DFT results

According to harmonic transition-state theory on rev-vdW-DF2, the surface reaction IrH(PF$_{3}$)$_{4}$_ads → Ir(PF$_{3}$)$_{4}$_ads + H_ads on Ir(111) with 3.7 × 10¹⁴ cm⁻² of preadsorbed N (slab area 1.61 × 10⁻¹⁴ cm² per cell) (remark: this method missed its lab check on clean surfaces' barriers; an adsorbed state may be short-lived; the barrier may be too low, as DFT didn't follow the whole path) has a log10 of the forward rate constant in s⁻¹ (200 °C) of 7.1, a log10 of the forward rate constant in s⁻¹ (300 °C) of 8.0, a log10 of the forward rate constant in s⁻¹ (400 °C) of 8.6 and a log10 of the backward rate constant in s⁻¹ (300 °C, per site at unit coverages) of 4.3.
At the harmonic transition-state theory on r2SCAN+rVV10//rev-vdW-DF2 level, the reaction Ru(chd)(CO)3* → Ru(chd)(CO)2* + CO* on Ru(10-15) precovered with 5.9 NH per nm² (1.69 nm² cell, chd: 1,3-cyclohexadiene) (remark: the same calculation in rev-vdW-DF2 missed its lab check on clean surfaces' barriers; the layer rearranges into a higher form than its reference, and a lower one may exist; an adsorbed state may be short-lived; the search may have missed a lower arrangement of the layer; may be too fast, as any rise to the separated fragments isn't counted) shows a log10 of the forward rate constant in s⁻¹ (200 °C) of 11.5, a log10 of the forward rate constant in s⁻¹ (300 °C) of 11.9 and a log10 of the forward rate constant in s⁻¹ (400 °C) of 12.1.
According to harmonic transition-state theory on rev-vdW-DF2, the ring-opening step cyclo[CH(O)CHCHCHCHCH]* -> CHCHCHCHCHCHO* on the Rh(100) surface (remark: this method missed its lab check on barriers) has a log10 of the forward rate constant in s⁻¹ (200 °C) of 3.6, a log10 of the forward rate constant in s⁻¹ (300 °C) of 5.3, a log10 of the forward rate constant in s⁻¹ (400 °C) of 6.4 and a log10 of the backward rate constant in s⁻¹ (300 °C) of 1.9.